First-principles data

Q: What does LAK on r²SCAN geometries give for a Zn atom (bonded to 4 O; 3.65 Å from the defect) at interstitial H (charge +1; as a hydroxyl; nearest metals Zn at 2.4 Å, Zn at 2.4 Å, Zn at 2.5 Å, Zn at 2.6 Å and Zn at 2.8 Å) in amorphous Ga-Zn-O with Ga:Zn = 1:5 (remark: such values missed their lab check; a learned potential made the glass; includes a lasting rearrangement of the glass)?
A: The QCC C_Q for Zn-67 is -11.1 MHz.

Q: What does r²SCAN give for a Zn atom (with a share of the trapped electrons; neighbours O at 1.95, 2.02 and 2.03 Å; nearest metal Ga at 2.53 Å; 1.72 Å from the defect) at an O vacancy (charge 0; the missing O was bonded to 1 Ga and 3 Zn; nearest metals Ga at 1.6 Å, Zn at 1.7 Å, Zn at 1.9 Å, Zn at 2.4 Å and Zn at 3.4 Å) in amorphous multicomponent oxide with In, Ga and Zn cations in a mole ratio of 2:1:3 (remark: such values missed their lab check; a learned potential made the glass; the sign means little, as η is near 1)?
A: The QCC C_Q for Zn-67 is 8.4 MHz and the asymmetry parameter η of the electric field gradient tensor is 0.91.

Task: estimate the LAK on r²SCAN geometries result for a Zn atom (bonded to 5 O at 1.98 to 2.20 Å) in amorphous multicomponent oxide with In, Ga and Zn cations in a mole ratio of 2:1:2 (defect-free, quenched sample 5) (remark: such values missed their lab check; a learned potential made the glass).
Answer: QCC C_Q for Zn-67 19.6 MHz

Q: What does HSE06 on r²SCAN geometries give for a Zn atom (bonded to 4 O; 3.20 Å from the defect) at interstitial H (charge -1; as a hydroxyl; nearest metals Zn at 2.2 Å, Ga at 2.2 Å, In at 2.7 Å, Zn at 2.8 Å and Ga at 3.1 Å) in amorphous multicomponent oxide with In, Ga and Zn cations in a mole ratio of 1:2:1 (remark: such values missed their lab check; a learned potential made the glass; metals trap two of the electrons, and in HSE06 such forms are almost never as stable as charge +1)?
A: The QCC C_Q for Zn-67 is 24.6 MHz.

Task: estimate the LAK on r²SCAN geometries result for a Zn atom (bonded to 4 O; 3.90 Å from the defect) at interstitial H (charge -1; as H on metal; nearest metals Zn at 1.7 Å, Zn at 1.7 Å, Zn at 2.9 Å, Zn at 3.1 Å and Zn at 3.2 Å) in amorphous In-Zn-O with In:Zn = 1:5 (remark: such values missed their lab check; a learned potential made the glass; usually not the lowest form at this charge).
Answer: QCC C_Q for Zn-67 -26.1 MHz

Q: What does HSE06 on r²SCAN geometries give for a Zn atom (bonded to 5 O; to 4 O without the defect; 3.92 Å from the defect) at an O vacancy (charge 0; the missing O was bonded to 1 In and 3 Zn; nearest metals Zn at 1.7 Å, Zn at 1.8 Å, In at 2.2 Å, Zn at 2.7 Å and In at 3.0 Å) in amorphous In-Zn-O with In:Zn = 1:2 (remark: such values missed their lab check; a learned potential made the glass; it may ionize in a larger cell; includes a lasting rearrangement of the glass)?
A: The QCC C_Q for Zn-67 is 18.6 MHz.

Q: What does r²SCAN with semicore states give for a Zn atom (bonded to 4 O at 1.93 to 2.04 Å) (the lower in coupling of 2 such) in amorphous Ga-Zn-O with Ga:Zn = 1:2 (defect-free, quenched sample 4) (remark: such values missed their lab check; a learned potential made the glass)?
A: The QCC C_Q for Zn-67 is -14.9 MHz.

Task: estimate the r²SCAN result for a Zn atom (bonded to 3 O; to 4 O without the defect; 2.06 Å from the defect) at an O vacancy (charge 0; the missing O was bonded to 3 Zn; nearest metals Zn at 1.6 Å, Zn at 1.7 Å, Zn at 2.1 Å, Zn at 3.0 Å and Zn at 3.0 Å) in amorphous In-Ga-Zn oxide (In:Ga:Zn = 1:1:4) (remark: such values missed their lab check; a learned potential made the glass).
Answer: QCC C_Q for Zn-67 -32.7 MHz and asymmetry parameter η of the electric field gradient tensor 0.72

Task: estimate the r²SCAN with semicore states result for a Zn atom (bonded to 4 O at 1.93 to 2.01 Å) in amorphous In-Zn-O with In:Zn = 2:1 (defect-free, quenched sample 5) (remark: such values missed their lab check; a learned potential made the glass; the sign means little, as η is near 1).
Answer: QCC C_Q for Zn-67 -14.7 MHz

Q: What does HSE06 on r²SCAN geometries give for a Zn atom (bonded to 5 O; to 4 O without the defect; 3.71 Å from the defect) at an O vacancy with one H 2.3 Å away (charge -1; as H on metal; the missing O was bonded to 1 In and 2 Ga; the metals nearest to the vacant site are Ga at 1.5 Å, Zn at 1.6 Å, Zn at 2.3 Å, Ga at 2.5 Å and Ga at 3.0 Å) in amorphous form of InGaZnO₄ (remark: such values missed their lab check; a learned potential made the glass; metals trap two of the electrons, and in HSE06 such forms are almost never as stable as charge +1)?
A: The QCC C_Q for Zn-67 is 21.9 MHz.

Task: estimate the LAK on r²SCAN geometries result for a Zn atom (bonded to 4 O; 2.62 Å from the defect) at an O vacancy holding one H (charge -1; as H on metal; the missing O was bonded to 1 Ga and 3 Zn; nearest metals Zn at 1.5 Å, Ga at 1.7 Å, Zn at 2.0 Å, Zn at 2.3 Å and Ga at 3.5 Å) in amorphous multicomponent oxide with In, Ga and Zn cations in a mole ratio of 1:3:6 (remark: such values missed their lab check; a learned potential made the glass; metals trap two of the electrons, and in HSE06 such forms are almost never as stable as charge +1).
Answer: QCC C_Q for Zn-67 22.2 MHz

Q: What does r²SCAN give for a Zn atom (bonded to 4 O; 3.98 Å from the defect) at an O vacancy holding one H (charge +1; as H on metal; the missing O was bonded to 1 Ga and 3 Zn; nearest metals Zn at 1.9 Å, Zn at 1.9 Å, Ga at 2.0 Å, Zn at 2.4 Å and Zn at 3.7 Å) in amorphous Ga-Zn oxide (Ga:Zn = 1:1) (remark: such values missed their lab check; a learned potential made the glass)?
A: The QCC C_Q for Zn-67 is 23.5 MHz and the asymmetry parameter η of the electric field gradient tensor is 0.29.

Q: What does LAK on r²SCAN geometries give for a Zn atom (bonded to 4 O; 2.41 Å from the defect) at an O vacancy with one H 3.7 Å away (charge -1; as H on metal; the missing O was bonded to 4 Zn; the metals nearest to the vacant site are Zn at 1.3 Å, Zn at 1.7 Å, Zn at 1.7 Å, Zn at 2.8 Å and In at 3.3 Å) in amorphous In-Zn oxide (In:Zn = 1:3) (remark: such values missed their lab check; a learned potential made the glass; it may ionize in a larger cell; metals trap two of the electrons, and in HSE06 such forms are almost never as stable as charge +1; includes a lasting rearrangement of the glass)?
A: The QCC C_Q for Zn-67 is 31.7 MHz.

Task: estimate the HSE06 on r²SCAN geometries result for a Zn atom (bonded to 4 O; 3.52 Å from the defect) at an O vacancy holding one H (charge -1; as H on metal; the missing O was bonded to 1 In, 1 Ga and 2 Zn; nearest metals In at 2.0 Å, Zn at 2.0 Å, Zn at 2.1 Å, Ga at 2.2 Å and Zn at 3.4 Å) in amorphous In-Ga-Zn oxide (In:Ga:Zn = 1:1:2) (remark: such values missed their lab check; a learned potential made the glass; metals trap two of the electrons, and in HSE06 such forms are almost never as stable as charge +1).
Answer: QCC C_Q for Zn-67 16.3 MHz

Q: What does r²SCAN with semicore states give for a Zn atom (bonded to 4 O at 1.91 to 2.06 Å) in amorphous multicomponent oxide with In, Ga and Zn cations in a mole ratio of 3:1:1 (defect-free, quenched sample 7) (remark: such values missed their lab check; a learned potential made the glass)?
A: The QCC C_Q for Zn-67 is -20.0 MHz.

Task: estimate the r²SCAN with semicore states result for a Zn atom (bonded to 4 O at 1.91 to 2.03 Å) (the lower in coupling of 2 such) in amorphous Ga-Zn-O with Ga:Zn = 2:1 (defect-free, quenched sample 4) (remark: such values missed their lab check; a learned potential made the glass; the sign means little, as η is near 1).
Answer: QCC C_Q for Zn-67 -16.1 MHz

Q: What does r²SCAN give for a Zn atom (bonded to 4 O; 2.50 Å from the defect) at interstitial H (charge -1; as a hydroxyl; nearest metals Zn at 2.4 Å, Zn at 2.5 Å, Zn at 2.6 Å, Zn at 2.8 Å and In at 3.3 Å) in amorphous In-Zn oxide (In:Zn = 1:1) (remark: such values missed their lab check; a learned potential made the glass; it may ionize in a larger cell; metals trap two of the electrons, and in HSE06 such forms are almost never as stable as charge +1)?
A: The QCC C_Q for Zn-67 is 14.0 MHz and the asymmetry parameter η of the electric field gradient tensor is 0.50.

Task: estimate the LAK on r²SCAN geometries result for a Zn atom (bonded to 4 O at 1.95 to 2.10 Å) in amorphous multicomponent oxide with In, Ga and Zn cations in a mole ratio of 5:1:3 (defect-free, quenched sample 6) (remark: such values missed their lab check; a learned potential made the glass).
Answer: QCC C_Q for Zn-67 18.8 MHz

Task: estimate the r²SCAN with semicore states result for a Zn atom (bonded to 4 O at 1.89 to 2.02 Å) in amorphous Ga-Zn oxide (Ga:Zn = 5:1) (defect-free, quenched sample 5) (remark: such values missed their lab check; a learned potential made the glass).
Answer: QCC C_Q for Zn-67 18.0 MHz